PdPtSb2 (space group P-3m1), (10-10) surface, 14.3 Å film / v2-sregTM / electronic density of states near the Fermi level (within about 0.2 eV): 0.401 states/eV per atom
monoclinic AsSc4Te4(010) surface (space group C2/m), 6.0 Å slab / DFT (r2SCAN) / electronic density of states near the Fermi level (within about 0.2 eV): 0.445 states/eV per atom
orthorhombic Mg3PdPt (space group Cmcm) / OFR2 / electronic density of states near the Fermi level (within about 0.2 eV): 0.364 states/eV per atom
LaRhNiP2 (space group P4/nmm), (100) surface, 8.1 Å film / r²SCAN+rVV10 / electronic density of states near the Fermi level (within about 0.2 eV): 0.428 states/eV per atom
tetragonal La5SSe4(100) surface (space group I4/mmm), 6.3 Å slab / TASK (remark: doubtful) / electronic density of states near the Fermi level (within about 0.2 eV): 0.363 states/eV per atom
VMoAs4 (space group Cm) / HSE12s / electronic density of states near the Fermi level (within about 0.2 eV): 0.327 states/eV per atom
Ta5WRu4 (space group P4/mmm), (110) surface, 6.8 Å film / DFT (r2SCAN) / electronic density of states near the Fermi level (within about 0.2 eV): 0.679 states/eV per atom
BaIrPtGa2 (space group P4/nmm) / DFT (r2SCAN) / electronic density of states near the Fermi level (within about 0.2 eV): 0.419 states/eV per atom
orthorhombic Al2B2Fe2Pd(100) surface (space group Cmmm), 4.3 Å slab / DFT-PBEsol / electronic density of states near the Fermi level (within about 0.2 eV): 0.678 states/eV per atom / degree of spin polarisation around E_F: -23.86 % / largest single-site spin moment (m_max): 1.211 Bohr magnetons
monoclinic C6Hf2Ta3V(100) surface (space group C2/m), 14.1 Å slab / DFT-PBEsol / electronic density of states near the Fermi level (within about 0.2 eV): 0.390 states/eV per atom
hexagonal AsAuLa (space group P63/mmc) / vdW-DF / electronic density of states near the Fermi level (within about 0.2 eV): 0.869 states/eV per atom
tetragonal Ga2IrLaRu(100) surface (space group I-4m2), 8.7 Å slab / DFT-PBEsol / electronic density of states near the Fermi level (within about 0.2 eV): 0.759 states/eV per atom
tetragonal CoRh (space group P4/mmm) / DFT-PBEsol / electronic density of states near the Fermi level (within about 0.2 eV): 1.623 states/eV per atom / average band velocity magnitude at E_F: 3.445 10⁵ m/s / degree of spin polarisation around E_F: -0.74 % / Hill-averaged shear modulus G_H: 137.6 GPa / E_VRH: 344.6 GPa / c11: 454.9 GPa
rutile-type IrO2(101) surface, 5.2 Å slab / DFT (LDA) / electronic density of states near the Fermi level (within about 0.2 eV): 0.727 states/eV per atom
cubic AlY2Zn (space group Fm-3m) / HISS / electronic density of states near the Fermi level (within about 0.2 eV): 0.431 states/eV per atom / average band velocity magnitude at E_F: 5.490 10⁵ m/s
tetragonal AlMoRh2(110) surface (space group P4/mmm), 9.9 Å slab / hybrid DFT (HSE06) / electronic density of states near the Fermi level (within about 0.2 eV): 0.508 states/eV per atom